crystal, symmetry, case, theory, result
orthorhombic O6Pb2ScTa, Amm2, -, PBEsol, volume 13.6 Å³ per atom
VCo2, P-3m1, -, PBEsol, volume 11.0 Å³ per atom
trigonal Cd3Se2Te, P3m1, -, PBEsol, lowest optical phonon at the zone centre (negative if imaginary) 26.88 cm⁻¹
Mg3Zn2O5, R-3m, -1% uniaxial strain along [1-100], PBEsol, volume 9.4 Å³ per atom